First-principles data

[DFT-PBE] HfN (space group F-43m) (remark: doubtful): mean Fermi velocity = 7.465 10⁵ m/s
[DFT (r2SCAN)] Al2B4N5Sb (space group Cm) (remark: doubtful: it includes the strain energy of another functional's geometry): formation energy = -0.54 eV per atom
[DFT-PBEsol] TiMo3N2 (space group Imm2), +0.75% shear strain between [010] and [100]: calculated band gap = 0.00 eV
[DFT-PBE] lonsdaleite silicon: bulk modulus = 89 GPa; vs measured: Si (cubic diamond, Fd-3m): bulk modulus 98 GPa (298 K)